compound & symmetry & method & result \\
\hline
cubic Ca4Cu3H12 & #229 & PBEsol & logarithmic mean energy of the phonons that couple 52.4 meV; London penetration depth without defects 69 nm; coherence length without defects 1228 nm; product of λ and the phonons' mean square energy 2323 meV² \\
tetragonal HfNbCN & #123 & PBEsol & logarithmic mean energy of the phonons that couple 27.3 meV; London penetration depth without defects 35 nm; coherence length without defects 65 nm; spread of the superconducting gap over the Fermi surface 35 %; product of λ and the phonons' mean square energy 1249 meV² \\